Calculations on cubic AlAs with DFT (PBE) yield a G$_{VRH}$ of 39.62 GPa, a Hill-averaged Young's modulus of 99.39 GPa, a C11 of 103.8 GPa, a C12 of 49.14 GPa and a C44 of 50.83 GPa. As measured, AlAs (F-43m) has a shear modulus of 44 GPa, a Young's modulus of 116 GPa, a C11 of 120 GPa, a C12 of 57.5 GPa (zincblende) and a C44 of 57.2 GPa (zinc blende, 300 K). Calculations on Sn2Si3Ge3 in Pm (1 + 1 superlattice) with GFN1-xTB (tight binding) yield a G$_{VRH}$ of 29.05 GPa, a Hill-averaged Young's modulus of 77.11 GPa and a largest normal-mode wavenumber at the simulation cell's Brillouin-zone center of 457.4 1/cm. With PET-OMAD-S (machine-learned potential), we obtain for ordered TiZrSi$_{0.5}$Ge$_{0.5}$ in Amm2 (m/n superlattice, m = 1, n = 1) a G$_{VRH}$ of 65.01 GPa, a Hill-averaged Young's modulus of 164.9 GPa and a largest normal-mode wavenumber at the simulation cell's Brillouin-zone center of 388.4 1/cm. With PET-MAD-S 1.6 (machine-learned potential), we obtain for Mg$_{3}$In$_{3}$Ge$_{2}$ in Pm a G$_{VRH}$ of 14.07 GPa, a Hill-averaged Young's modulus of 38.06 GPa and a largest normal-mode wavenumber at the simulation cell's Brillouin-zone center of 249.7 1/cm. With MACE-MPA-0 (machine-learned potential), we obtain for Zr$_{2}$Ta$_{2}$C$_{2}$PN in P4/mmm (m/n superlattice, m = 1, n = 1) a G$_{VRH}$ of 127.0 GPa, a Hill-averaged Young's modulus of 323.5 GPa, a C11 of 374.1 GPa, a C12 of 214.4 GPa, a C13 of 101.0 GPa and a C33 of 563.8 GPa. Calculations on PdIrCo$_{2}$Si$_{4}$ in Pm (m/n superlattice, m = 1, n = 1) with PET-OMat-S (machine-learned potential) yield a G$_{VRH}$ of 80.85 GPa, a Hill-averaged Young's modulus of 210.4 GPa, a largest normal-mode wavenumber at the simulation cell's Brillouin-zone center of 418.0 1/cm, a Poisson's ratio from the Hill-averaged bulk and shear moduli of 0.301, a polycrystalline longitudinal sound velocity of 5.842 km s⁻¹ and a v$_{t}$ (polycrystal) of 3.115 km s⁻¹. Calculations on Pd2Cu2InSnBi2 in P3m1 (1 + 1 superlattice) with PET-MAD-S 1.6 (machine-learned potential) yield a G$_{VRH}$ of 24.54 GPa, a Hill-averaged Young's modulus of 67.27 GPa, a C11 of 108.7 GPa, a C12 of 80.23 GPa, a C13 of 67.94 GPa and a C33 of 129.4 GPa. Calculations on Pb2Sn2S2TeSe in Pc (2 + 2 superlattice) with PET-OMat-S (machine-learned potential) yield a G$_{VRH}$ of 16.76 GPa and a Hill-averaged Young's modulus of 42.83 GPa. With MACE-MPA-0 (machine-learned potential), we obtain for ordered Al$_{0.5}$In$_{0.5}$BSb$_{2}$ in P-4m2 (m/n superlattice, m = 1, n = 1) (remark: doubtful: it relaxed to a cell whose proportions differ from the given one's by over 8%) a G$_{VRH}$ of 18.37 GPa, a Hill-averaged Young's modulus of 50.19 GPa, a C11 of 82.64 GPa, a C12 of 37.94 GPa, a C13 of 60.73 GPa and a C33 of 96.37 GPa. With PET-OMat-S (machine-learned potential), we obtain for CoCuAl$_{2}$ in P2$_{1}$ a G$_{VRH}$ of 67.40 GPa, a Hill-averaged Young's modulus of 173.7 GPa, a largest normal-mode wavenumber at the simulation cell's Brillouin-zone center of 391.1 1/cm, a Poisson's ratio from the Hill-averaged bulk and shear moduli of 0.289, a polycrystalline longitudinal sound velocity of 6.273 km s⁻¹ and a v$_{t}$ (polycrystal) of 3.418 km s⁻¹. With MACE-MPA-0 (machine-learned potential), we obtain for Li4Cu2GeSb in P-4m2 (1 + 1 superlattice) a G$_{VRH}$ of 38.81 GPa, a Hill-averaged Young's modulus of 95.01 GPa, a Poisson's ratio from the Hill-averaged bulk and shear moduli of 0.224, a polycrystalline longitudinal sound velocity of 4.686 km s⁻¹, a v$_{t}$ (polycrystal) of 2.795 km s⁻¹ and a θ$_{D}$^el of 376.9 K. With SevenNet-l3i5 (machine-learned potential), we obtain for PdPtTe$_{2}$Se$_{2}$ in P3m1 (m/n superlattice, m = 1, n = 1) (remark: doubtful: it relaxed to a cell whose proportions differ from the given one's by over 8%) a G$_{VRH}$ of 11.92 GPa, a Hill-averaged Young's modulus of 31.73 GPa, a C11 of 69.70 GPa, a C12 of 31.11 GPa, a C13 of 24.51 GPa and a C33 of 26.35 GPa. With MACE-MPA-0 (machine-learned potential), we obtain for TiPd$_{2}$NiSi$_{4}$ in Pm a G$_{VRH}$ of 45.53 GPa, a Hill-averaged Young's modulus of 122.4 GPa and a largest normal-mode wavenumber at the simulation cell's Brillouin-zone center of 327.2 1/cm. With MACE-MPA-0 (machine-learned potential), we obtain for Pb$_{2}$Si$_{2}$CGe$_{3}$ in Pmm2 a G$_{VRH}$ of 8.56 GPa, a Hill-averaged Young's modulus of 24.11 GPa, a largest normal-mode wavenumber at the simulation cell's Brillouin-zone center of 577.8 1/cm, a Poisson's ratio from the Hill-averaged bulk and shear moduli of 0.408, a polycrystalline longitudinal sound velocity of 2.938 km s⁻¹ and a v$_{t}$ (polycrystal) of 1.157 km s⁻¹. Calculations on MgSn2I3Br3 in P-31m (2 + 2 superlattice) with PET-OMat-S+D3(BJ) (machine-learned potential) yield a G$_{VRH}$ of 10.71 GPa, a Hill-averaged Young's modulus of 28.67 GPa, a C11 of 41.48 GPa, a C12 of 22.15 GPa, a C13 of 24.79 GPa and a C33 of 39.52 GPa. Calculations on AgPb in P4/mmm (1 + 1 superlattice) with EAM (force field) (remark: doubtful) yield a G$_{VRH}$ of 10.60 GPa, a Hill-averaged Young's modulus of 30.20 GPa and a Poisson's ratio from the Hill-averaged bulk and shear moduli of 0.425. Calculations on FeCoB$_{2}$ in Pmma (m/n superlattice, m = 1, n = 1) with PET-OMat-S (machine-learned potential) yield a G$_{VRH}$ of 139.9 GPa, a Hill-averaged Young's modulus of 358.8 GPa, a Poisson's ratio from the Hill-averaged bulk and shear moduli of 0.282, a polycrystalline longitudinal sound velocity of 8.000 km s⁻¹, a v$_{t}$ (polycrystal) of 4.408 km s⁻¹ and a θ$_{D}$^el of 735.5 K. Calculations on ordered Ta$_{0.5}$Nb$_{0.5}$Sb$_{2}$ in P2/c (m/n superlattice, m = 2, n = 2) with PET-OMAD-S (machine-learned potential) yield a G$_{VRH}$ of 68.55 GPa, a Hill-averaged Young's modulus of 168.8 GPa, a Poisson's ratio from the Hill-averaged bulk and shear moduli of 0.231, a polycrystalline longitudinal sound velocity of 4.543 km s⁻¹, a v$_{t}$ (polycrystal) of 2.686 km s⁻¹ and a θ$_{D}$^el of 315.4 K. With MACE-MPA-0 (machine-learned potential), we obtain for HfNbC$_{2}$ in P-6m2 a G$_{VRH}$ of 79.59 GPa, a Hill-averaged Young's modulus of 215.5 GPa, a C11 of 364.2 GPa, a C12 of 289.5 GPa, a C13 of 118.2 GPa and a C33 of 441.6 GPa. Calculations on ordered MnSb$_{0.5}$As$_{0.5}$ in P-3m1 (m/n superlattice, m = 2, n = 2) with MACE-MPA-0 (machine-learned potential) yield a G$_{VRH}$ of 45.01 GPa, a Hill-averaged Young's modulus of 109.1 GPa, a Poisson's ratio from the Hill-averaged bulk and shear moduli of 0.212, a polycrystalline longitudinal sound velocity of 4.186 km s⁻¹, a v$_{t}$ (polycrystal) of 2.532 km s⁻¹ and a θ$_{D}$^el of 317.2 K. Calculations on Co$_{2}$Sb$_{2}$PS in Pm with PET-OMat-S (machine-learned potential) yield a G$_{VRH}$ of 67.95 GPa and a Hill-averaged Young's modulus of 171.4 GPa. With PET-OMat-S (machine-learned potential), we obtain for CoPdNi in P3m1 a G$_{VRH}$ of 81.54 GPa, a Hill-averaged Young's modulus of 212.9 GPa, a C11 of 315.2 GPa, a C12 of 132.4 GPa, a C13 of 102.8 GPa and a C33 of 333.7 GPa. Calculations on ordered YAlSi$_{0.5}$Ge$_{0.5}$ in Amm2 (m/n superlattice, m = 1, n = 1) with PET-OMAD-S (machine-learned potential) yield a G$_{VRH}$ of 58.88 GPa, a Hill-averaged Young's modulus of 143.7 GPa and a largest normal-mode wavenumber at the simulation cell's Brillouin-zone center of 322.8 1/cm. With SevenNet-l3i5 (machine-learned potential), we obtain for LaScAl$_{2}$O$_{6}$ in P4/mmm (m/n superlattice, m = 1, n = 1) a G$_{VRH}$ of 92.45 GPa, a Hill-averaged Young's modulus of 240.1 GPa, a Poisson's ratio from the Hill-averaged bulk and shear moduli of 0.299, a polycrystalline longitudinal sound velocity of 7.766 km s⁻¹, a v$_{t}$ (polycrystal) of 4.160 km s⁻¹ and a θ$_{D}$^el of 634.2 K. With r²SCAN+D3(BJ), we obtain for SrH$_{2}$ in Fm-3m a G$_{VRH}$ of 26.95 GPa, a Hill-averaged Young's modulus of 65.40 GPa, a C11 of 75.13 GPa, a C12 of 19.49 GPa, a C44 of 26.38 GPa and a Poisson's ratio from the Hill-averaged bulk and shear moduli of 0.213. With MEAM (force field), we obtain for MnFe2Co in P-6m2 a G$_{VRH}$ of 52.07 GPa, a Hill-averaged Young's modulus of 142.3 GPa, a C11 of 249.7 GPa, a C12 of 146.4 GPa, a C13 of 127.7 GPa and a C33 of 296.9 GPa. With MACE-MPA-0 (machine-learned potential), we obtain for K4Cl2IBr in P2/m (1 + 1 superlattice) a G$_{VRH}$ of 7.14 GPa, a Hill-averaged Young's modulus of 18.58 GPa, a Poisson's ratio from the Hill-averaged bulk and shear moduli of 0.301, a polycrystalline longitudinal sound velocity of 3.211 km s⁻¹, a v$_{t}$ (polycrystal) of 1.712 km s⁻¹ and a θ$_{D}$^el of 170.9 K. With PET-OMat-S+D3(BJ) (machine-learned potential), we obtain for ordered In$_{0.5}$Ga$_{0.5}$S$_{0.25}$Se$_{0.75}$ in P3m1 a G$_{VRH}$ of 16.02 GPa, a Hill-averaged Young's modulus of 40.61 GPa, a C11 of 74.19 GPa, a C12 of 22.14 GPa, a C13 of 10.13 GPa and a C33 of 42.21 GPa. Calculations on Ag$_{2}$Se in Fm-3m with DFT (PBEsol) yield a G$_{VRH}$ of 1.38 GPa, a Hill-averaged Young's modulus of 4.13 GPa, a C11 of 73.55 GPa, a C12 of 72.72 GPa, a C44 of 2.92 GPa and a Poisson's ratio from the Hill-averaged bulk and shear moduli of 0.491. With SevenNet-l3i5 (machine-learned potential), we obtain for Nb$_{6}$InPt in P-4m2 (m/n superlattice, m = 2, n = 2) a G$_{VRH}$ of 44.76 GPa, a Hill-averaged Young's modulus of 123.7 GPa, a Poisson's ratio from the Hill-averaged bulk and shear moduli of 0.382, a polycrystalline longitudinal sound velocity of 4.872 km s⁻¹, a v$_{t}$ (polycrystal) of 2.130 km s⁻¹ and a θ$_{D}$^el of 272.0 K. With PET-OMAD-S (machine-learned potential), we obtain for ordered ScVAl$_{0.5}$Ga$_{0.5}$As in Pm (m/n superlattice, m = 1, n = 1) a G$_{VRH}$ of 59.51 GPa, a Hill-averaged Young's modulus of 152.2 GPa and a largest normal-mode wavenumber at the simulation cell's Brillouin-zone center of 376.5 1/cm. Calculations on TiPtSiGe in P21 (2 + 2 superlattice) with PET-OMAD-S (machine-learned potential) yield a G$_{VRH}$ of 46.61 GPa, a Hill-averaged Young's modulus of 126.3 GPa, a Poisson's ratio from the Hill-averaged bulk and shear moduli of 0.355, a polycrystalline longitudinal sound velocity of 4.775 km s⁻¹, a v$_{t}$ (polycrystal) of 2.263 km s⁻¹ and a θ$_{D}$^el of 302.9 K.